Simulation summary

DFT (LDA) run on Mg₂Zn₃S₂Te₃ (#160) finished: hole mass (harmonic mean over directions) = 0.274 m_e
DFT-PBEsol run on Zn₃SnPb₂As₃Sb₃ (#8) finished: density of states within about 0.4 eV of the Fermi level = 0.151 states/eV per atom, shear modulus (Hill average) = 19.75 GPa, Young's modulus (Hill average) = 51.93 GPa, Poisson's ratio (Hill average) = 0.315, longitudinal speed of sound in a polycrystal = 3.373 km/s, transverse speed of sound in a polycrystal = 1.754 km/s
DFT-PBEsol run on Ca4La4Sb3As (Amm2) finished: density = 5.396 g/cm³, mean distance to the nearest neighbour = 3.104 Å, lattice constant a = 6.426 Å, lattice constant b = 6.413 Å, lattice constant c = 17.27 Å, mean distance from the Ca site to its first shell of neighbours = 3.543 Å
DFT-PBEsol run on Fe₂CoPd (#65), (001) biaxial strain, ε = +1.5% finished: net magnetic moment = 1.9 μB per atom
DFT-PBEsol run on KGaGeO₄ (#82), uniaxial [110] strain of -1% finished: energy relative to the unstrained cell = 0.359 meV/atom, uniaxial stress, positive in tension = -0.625 GPa
DFT-PBEsol run on In₄B₂As₅Sb (#156) finished: volume = 24 Å³ per atom
DFT-r2SCAN run on Hf₂Re₃Fe (#166), constrained to the Hf₂Mn₃Fe lattice finished: density of states within about 0.2 eV of the Fermi level = 0.640 states/eV per atom, spin polarisation near the Fermi level = -6.61 %, largest spin moment on one atom = 2.231 μB
DFT-HSE06 run on LuMg₂La (#225) (remark: doubtful: it includes the strain energy of another functional's geometry) finished: formation energy = -0.1 eV per atom
DFT-PBEsol run on YAl₂GaN₄ (#65) finished: volume = 10 Å³ per atom
DFT-PBEsol run on tetragonal AgGaS₂, +1.6% (100) biaxial strain, out-of-plane dimension fixed finished: mean electron effective mass = 0.13 electron masses
HISS run on VNi₂Al (#123), (001) biaxial strain, ε = -1% finished: volume = 11 Å³ per atom
HSE06+D3(BJ) run on Ge₃S₄Te₂ (#156), (0001) biaxial strain, ε = +1% finished: calculated band gap = 0.0 eV
r2SCAN+SOC run on Cd3S2Se (R3m) finished: calculated smallest direct gap = 1.130 eV
DFT-r2SCAN run on CaMg₅Se₆ (#12) finished: lattice constant a = 6.797 Å, lattice constant b = 11.78 Å, lattice constant c = 6.793 Å, density = 4.114 g/cm³, mean distance to the nearest neighbour = 2.707 Å, β of the conventional cell = 109.5 °
DFT-PBEsol run on NiAs-type PtSn, +3.6% [112̄0]/[11̄00] shear strain finished: density of states within about 0.2 eV of the Fermi level = 0.368 states/eV per atom, mean Fermi velocity = 9.679 10⁵ m/s, energy relative to the unstrained cell = 1.705 meV/atom, shear stress = 0.842 GPa
DFT-r2SCAN run on VW₄Ge₃ (#140) finished: formation energy = 0.1 eV per atom
DFT-r2SCAN run on Y₄AgAuZn₂ (#25) finished: volume = 23 Å³ per atom
PET-OMat-S (machine-learned potential) run on Hf₈NiAg₃ (#123) finished: formation energy = -0.2 eV per atom
DFT-PBEsol run on Ti₂AlSi₂ (#71) finished: formation energy = -0.6 eV per atom
HSE06+D3(BJ) run on MnFeSe₂ (#115), uniaxial [001] strain of +1.5% finished: density of states within about 0.2 eV of the Fermi level = 0.230 states/eV per atom, spin polarisation near the Fermi level = 86.89 %, largest spin moment on one atom = 3.971 μB
DD-RSH-CAM run on Li₂PtH₆ (#225) finished: calculated smallest direct gap = 6.385 eV
DFT-r2SCAN run on CsTaAs₂O₈ (#12), (010) biaxial strain, ε = +0.5% finished: mean electron effective mass = 1.02 electron masses
SOGGA11 run on V₂Pd₃Zn (#123) finished: volume = 15 Å³ per atom
SevenNet-0 (machine-learned potential) run on MgTi3Fe4 (R-3m) (remark: without LO-TO splitting) finished: highest zone-center phonon frequency = 321 cm⁻¹